Simulation summary

r²SCAN+rVV10 predicts that monoclinic C6H9BrINO (No. 14) has a mean Bader basin volume (C) of 10.6 Å³, a mean Bader basin volume (H) of 4.5 Å³, a mean Bader basin volume (O) of 20.4 Å³, a mean Bader basin volume (N) of 13.2 Å³, a mean Bader basin volume (I) of 46.4 Å³ and a mean Bader basin volume (Br) of 40.7 Å³.

r2SCAN gives hexagonal YRh6Ge4 (No. 187) a mean Bader basin volume (Y) of 14.8 Å³, a mean Bader basin volume (Rh) of 16.8 Å³ and a mean Bader basin volume (Ge) of 13.4 Å³.

r2SCAN gives tetragonal Zr2RuPdBi2 (No. 122) a mean Bader basin volume (Zr) of 16.0 Å³, a mean Bader basin volume (Ru) of 22.8 Å³, a mean Bader basin volume (Pd) of 22.5 Å³ and a mean Bader basin volume (Bi) of 28.2 Å³.

r2SCAN gives monoclinic KGeH3 (No. 11) a mean Bader basin volume (K) of 21.9 Å³, a mean Bader basin volume (Ge) of 25.4 Å³ and a mean Bader basin volume (H) of 12.2 Å³.

r2SCAN predicts that CuCrSe4 (P21/c) has a mean Bader basin volume (Cu) of 12.4 Å³, a mean Bader basin volume (Cr) of 11.0 Å³ and a mean Bader basin volume (Se) of 23.1 Å³.

r²SCAN+rVV10 predicts that orthorhombic Ba2AuNpS5 (No. 36) has a mean Bader basin volume (Ba) of 25.7 Å³, a mean Bader basin volume (Au) of 23.6 Å³, a mean Bader basin volume (Np) of 18.8 Å³ and a mean Bader basin volume (S) of 27.7 Å³.

r2SCAN gives monoclinic Ta3NbC (No. 12) a mean Bader basin volume (Ta) of 16.5 Å³, a mean Bader basin volume (Nb) of 17.8 Å³ and a mean Bader basin volume (C) of 10.8 Å³.

r2SCAN predicts that trigonal Zn7Al2 (No. 162) has a mean Bader basin volume (Zn) of 15.2 Å³ and a mean Bader basin volume (Al) of 13.2 Å³.

r2SCAN gives tetragonal VMoPt2 (No. 123) a mean Bader basin volume (V) of 9.6 Å³, a mean Bader basin volume (Mo) of 13.8 Å³ and a mean Bader basin volume (Pt) of 17.7 Å³.

r2SCAN predicts that tetragonal Y2Pt3InGa4 (No. 115) has a mean Bader basin volume (Y) of 16.1 Å³, a mean Bader basin volume (Pt) of 25.8 Å³, a mean Bader basin volume (In) of 19.7 Å³ and a mean Bader basin volume (Ga) of 15.4 Å³.

r2SCAN predicts that Y4CoPt3 (Pmm2) has a mean Bader basin volume (Y) of 15.8 Å³, a mean Bader basin volume (Pt) of 29.8 Å³ and a mean Bader basin volume (Co) of 24.1 Å³.

r²SCAN+U predicts that monoclinic CsLaCuO3 (No. 12) has a mean Bader basin volume (Cs) of 32.1 Å³, a mean Bader basin volume (La) of 18.4 Å³, a mean Bader basin volume (Cu) of 12.3 Å³ and a mean Bader basin volume (O) of 13.9 Å³.

r²SCAN+rVV10 gives orthorhombic CsPOS2 (No. 71) a mean Bader basin volume (Cs) of 37.9 Å³, a mean Bader basin volume (P) of 7.0 Å³, a mean Bader basin volume (O) of 17.1 Å³ and a mean Bader basin volume (S) of 36.2 Å³.

r2SCAN gives orthorhombic Fe2Rh5Ge (No. 55) a mean Bader basin volume (Fe) of 10.0 Å³, a mean Bader basin volume (Rh) of 15.4 Å³ and a mean Bader basin volume (Ge) of 11.7 Å³.

r2SCAN predicts that orthorhombic Sr3Ag3Al8 (No. 71) has a mean Bader basin volume (Sr) of 18.9 Å³, a mean Bader basin volume (Ag) of 26.0 Å³ and a mean Bader basin volume (Al) of 21.2 Å³.

r2SCAN predicts that tetragonal Sr3Ca12Ag (No. 123) has a mean Bader basin volume (Sr) of 32.8 Å³, a mean Bader basin volume (Ca) of 43.3 Å³ and a mean Bader basin volume (Ag) of 65.2 Å³.

r²SCAN+rVV10 gives tetragonal Cs3IrBr7 (No. 127) a mean Bader basin volume (Cs) of 39.1 Å³, a mean Bader basin volume (Ir) of 15.7 Å³ and a mean Bader basin volume (Br) of 37.5 Å³.

r²SCAN+rVV10 predicts that monoclinic NpO2(IO3)2 (No. 14) has a mean Bader basin volume (Np) of 14.0 Å³, a mean Bader basin volume (I) of 16.8 Å³ and a mean Bader basin volume (O) of 15.3 Å³.

r2SCAN gives orthorhombic Rb2KWO3F3 (No. 42) a mean Bader basin volume (Rb) of 26.7 Å³, a mean Bader basin volume (K) of 17.9 Å³, a mean Bader basin volume (W) of 8.9 Å³, a mean Bader basin volume (O) of 17.5 Å³ and a mean Bader basin volume (F) of 15.6 Å³.

r2SCAN predicts that CeRu2B2 (Fddd) has a mean Bader basin volume (Ce) of 19.6 Å³, a mean Bader basin volume (Ru) of 17.2 Å³ and a mean Bader basin volume (B) of 9.7 Å³.

r2SCAN predicts that Ca3Mg3In2 (P-62m) has a mean Bader basin volume (Ca) of 16.8 Å³, a mean Bader basin volume (Mg) of 25.8 Å³ and a mean Bader basin volume (In) of 54.3 Å³.

r2SCAN predicts that orthorhombic Ag6Au5Sb (No. 71) has a mean Bader basin volume (Ag) of 16.3 Å³, a mean Bader basin volume (Au) of 19.5 Å³ and a mean Bader basin volume (Sb) of 20.8 Å³.

r2SCAN predicts that monoclinic Fe4Rh5Pd2 (No. 12) has a mean Bader basin volume (Fe) of 10.2 Å³, a mean Bader basin volume (Rh) of 15.9 Å³ and a mean Bader basin volume (Pd) of 15.7 Å³.

r2SCAN gives tetragonal MgZr3Rh2 (No. 99) a mean Bader basin volume (Mg) of 6.5 Å³, a mean Bader basin volume (Zr) of 18.6 Å³ and a mean Bader basin volume (Rh) of 25.4 Å³.